Simulation summary

We ran r2SCAN+rVV10 on rescaled rev-vdW-DF2 geometries on the N_Ni defect 1.4 Å beneath the Al-terminated (100) surface of NiAl (relaxed N position: off-site) (remark: the same calculation in rev-vdW-DF2 missed its lab check on pure metals; the clean slab may be magnetic) and found that its formation energy of substitutional N on the Ni site relative to NH3(g) − 3/2 H2(g) and ferromagnetic Ni(s) is -0.30 eV.

We ran r2SCAN+rVV10 on rescaled rev-vdW-DF2 geometries on a single Ta_Ru defect on a site 3.9 Å under the stepped (10-15) surface of Ru (remark: the same calculation in rev-vdW-DF2 missed its lab check on pure metals) and found that its reaction energy ΔE for host + Ta(s) → Ta-substituted host + Ru(s) is -0.93 eV.